Formula	Space group	System	Method	Remark	Result	observed
Ru(111) surface	Fm-3m	17.6 Å thick layer	LDA	-	work function 5.33 eV	Ru (P63/mmc): work function 4.52 eV (mean of literature values, surface cleanliness less certain)
HfO₄Zr(010) surface	P2₁/m	7.1 Å thick layer	PBE	doubtful: it includes the strain energy of another functional's geometry	surface energy 1.05 J/m2	-
Zn2SO	Cm	(010) surface, 15.6 Å film	PBEsol	-	ionization energy 6.11 eV	-
BBrN₂Sr₂	R-3m	S_Br center, 1/4 substitution	MACE-MPA-0 (machine-learned potential)	-	substitution energy 0.95 eV	-